formula & space group & system & theory & remark & result \\
\hline
first TS, Si-Si cleavage of SiH(SiH$_{3}$)$_{2}$-SiH$_{3}$ (Si cluster) by F⁻, aq. & - & no further explicit waters, etchant at 1 mol/L, associative path; at this point: Si-F forms & ωB97M-V/SMD//B3LYP-D4 & - & Si-Si Wiberg bond order (bond to the leaving group) 0.99; intrinsic atomic orbital charge on the central Si 0.13 e; intrinsic atomic orbital charge on the leaving Si 0.42 e; Si-F Wiberg bond order (forming bond) 0.12 \\
hydroxylated hexagonal La2O3(0001), with 10.0 OH per nm² & - & surface O atom (bonded to 3 La, and to In of the adsorbate; 0.8 Å below the adsorbate-free surface's top heavy atom) beside the adsorbed product of the step O-H* + InMe3 → O-InMe2* + CH4, coverage 0.83 per nm² & r2SCAN on r2SCAN+rVV10 geometries & one of several forms of this termination; the surface is metastable, as it has a lower form; the product may have lower forms; a little less sure, as it converged slowly & Bader charge of O (with the core hole, counting its charge) -0.83 e \\
amorphous InGaZnO4 (cooled at 3 K/ps) & - & Ga atom (bonded to 4 O; 3.57 Å from the defect) at an O vacancy with one H 3.6 Å away (charge -1; as H on metal; the missing O was bonded to 2 In and 1 Zn; the metals nearest to the vacant site are Zn at 1.4 Å, Ga at 1.5 Å, In at 2.4 Å, Zn at 2.9 Å and Zn at 3.5 Å) & LAK on r2SCAN geometries & such values missed their lab check; a learned potential made the glass; metals trap two of the electrons, and in HSE06 such forms are almost never as stable as charge +1 & quadrupole coupling C_Q of ⁷¹Ga -28.6 MHz \\
the aqueous cleavage of the Si-C bond of Si(OH)3-CH3 (a cluster model of a low-k organosilicate) by water & - & 6 further explicit waters, in pure water, dissociative path & ωB97M-V/SMD//B3LYP-D4 & this method missed its lab check & gas-phase electronic part of the Gibbs energy barrier at 25 °C 136.5 kJ/mol; continuum solvation part of the Gibbs energy barrier at 25 °C 10.1 kJ/mol; zero-point part of the Gibbs energy barrier at 25 °C 0.5 kJ/mol; thermal enthalpy part of the Gibbs energy barrier at 25 °C -4.5 kJ/mol; entropic (-TΔS) part of the Gibbs energy barrier at 25 °C 55.0 kJ/mol \\
α-cristobalite SiO$_{2}$(101) slab with single (Q3) silanols at a coverage of 4.9 nm⁻² & - & C atom (in C10H26MoN3O; bonded to 3 H and C; one of 6 alike) of the adsorbed product of the step O-Mo(NtBu)2(NMe2)* + H2O → O-Mo(NtBu)(NHtBu)(NMe2)(OH)* (earlier: Mo(NtBu)2(NMe2)2 binds at O-H and loses NMe2 as HNMe2), surface coverage 0.61 nm⁻² & HSE06 ΔSCF on r2SCAN+rVV10 geometries & not checked against measurements; the product may have lower forms & core-level C 1s binding-energy shift (relative to C bonded to 3 H and C in gaseous Mo(NtBu)2(NMe2)2) 0.60 eV \\
bare MgO(100) & - & ordered monolayer of the phosphonic acid C6H7O3P (R-PO(OH)2 → RPO3H* + H*, R = phenyl, H* on a surface anion), 3.25 molecules per nm², 2 per cell & rev-vdW-DF2 & this kind of calculation missed its lab check; such tilts were far too large & mean tilt of the tails from the surface normal 39 degrees \\
the gas-phase protolysis SnCl2 + HI → SnClI + HCl & - & - & ωB97X-D3(BJ) & - & activation entropy at 298 K and 1 bar (from separated reactants, singlet path) -138.8 J/(mol K); zero-point contribution to the activation enthalpy (from separated reactants, singlet path) -1.7 kJ/mol \\
amorphous In-Ga oxide (In:Ga = 1:5) & - & O atom (bonded to 3 Ga; 2.65 Å from the defect) at interstitial H (charge -1; as a hydroxyl; nearest metals Ga at 2.5 Å, Ga at 2.5 Å, Ga at 2.6 Å, Ga at 2.6 Å and Ga at 3.0 Å) & LAK on r2SCAN geometries & such values missed their lab check; a learned potential made the glass; metals trap two of the electrons, and in HSE06 such forms are almost never as stable as charge +1 & quadrupole coupling C_Q of ¹⁷O 5.08 MHz \\
HfZrO4 & Pc & Si on Hf's site next to Ta on Hf's site, polar orthorhombic phase, Hf and Zr in alternate (001) planes, charge -1, atom: O with 1 Ta at 1.93 Å, 2 Zr at 2.12 to 2.22 Å and 1 O at 2.44 Å, 1.9 Å from the defect & r2SCAN ΔSCF & such values missed their lab check & core-level O 1s binding-energy shift (relative to the same site in the perfect crystal) -0.65 eV; core-level O 1s binding-energy shift (relative to the mean over O's sites in the perfect crystal) -0.42 eV; initial-state part of the O 1s shift (relative to the same site in the perfect crystal) -0.40 eV; final-state (screening) part of the O 1s shift (relative to the same site in the perfect crystal) -0.25 eV \\
zinc-blende Si$_{0.5}$Ge$_{0.5}$ & - & complex formed by substitutional boron on the germanium site and the silicon vacancy, an ordered alloy, charge -1, C3v symmetry, atom: the defect's B, with 3 Si as neighbours & r2SCAN & the ground state's spin is unsure; a nearby empty level may soften the modes too much; another spin is lower in r2SCAN & on-site force constant (stiffest axis, with all other atoms held) 15.6 eV/Å²; on-site force constant (middle axis, with all other atoms held) 15.4 eV/Å²; on-site force constant (softest axis, with all other atoms held) 4.77 eV/Å² \\
indium zinc oxide (amorphous, 1 In per 1 Zn) & - & In atom (bonded to 4 O; 3.68 Å from the defect) at an O vacancy (charge +2; the missing O was bonded to 3 In and 1 Zn; nearest metals Zn at 1.8 Å, In at 2.5 Å, In at 2.7 Å, In at 2.7 Å and Zn at 3.0 Å) & r2SCAN & such values missed their lab check, which had only other elements; a learned potential made the glass; includes a lasting rearrangement of the glass & quadrupole coupling C_Q of ¹¹⁵In 304 MHz; field-gradient asymmetry η 0.74 \\
rhodium (100) surface with adsorbed CH$_{2}$CHCHCH$_{2}$ & - & slab cell with a surface area of 1.16 nm² & rev-vdW-DF2 & - & work function (0.9 per nm²) 4.79 eV; mean Bader charge per adsorbate (0.9 per nm²) -0.15 e; work function (1.7 per nm²) 4.38 eV; mean Bader charge per adsorbate (1.7 per nm²) -0.20 e; work function (2.6 per nm²) 4.14 eV; mean Bader charge per adsorbate (2.6 per nm²) -0.25 e \\
O-vacancy defect near the Hf$_{0.5}$Zr$_{0.5}$O$_{2}$(100) (orthorhombic)/SiO$_{2}$ (amorphous) interface & - & 1.8 Å into the orthorhombic Hf0.5Zr0.5O2 from interface 1, total charge +2, reaction: H in the O vacancy + H on a nearby anion → the vacancy + H2 & r2SCAN + transition-state theory with a kT/h prefactor & one path at one site in one model; may include a change elsewhere in the stack; not checked against measurements & log10 of the zero-point-corrected reverse rate per second (at 125 °C) -28.0; log10 of the zero-point-corrected reverse rate per second (at 400 °C) -11.1 \\
reaction Hf(MeCp)2* + H* → Hf(MeCp)* + MeCpH* on Hf/N-terminated HfN(100) & - & MeCpH: 1-methylcyclopentadiene & harmonic transition-state theory on rev-vdW-DF2 & this method missed its lab check on barriers; only an estimate, as no saddle converged & log10 of the forward rate constant in s⁻¹ (200 °C, per site at unit coverages) -4.5; log10 of the forward rate constant in s⁻¹ (300 °C, per site at unit coverages) -1.4; log10 of the forward rate constant in s⁻¹ (400 °C, per site at unit coverages) 0.8; log10 of the backward rate constant in s⁻¹ (300 °C, per site at unit coverages) 6.9 \\
galena (lead monosulfide) & - & interstitial lithium & r2SCAN+rVV10 with HSE06 band edges + a hydrogenic model with r2SCAN's band mass & a lower state may be missing; spin-orbit coupling matters here, and is left out; this method missed its lab check & transition level above valence band (+1/0) 0.80 eV; transition level below conduction band (+1/0) 0.00 eV \\
amorphous In-Ga-Zn-O (In:Ga:Zn = 4:2:3) & - & O atom (bonded to 1 In, 1 Ga and 1 Zn; 2.96 Å from the defect) at an O vacancy (charge +2; the missing O was bonded to 2 In, 1 Ga and 1 Zn; nearest metals In at 2.1 Å, Zn at 2.3 Å, Ga at 2.5 Å, In at 2.7 Å and In at 3.4 Å) & HSE06 on r2SCAN geometries & such values missed their lab check; a learned potential made the glass & quadrupole coupling C_Q of ¹⁷O -5.65 MHz \\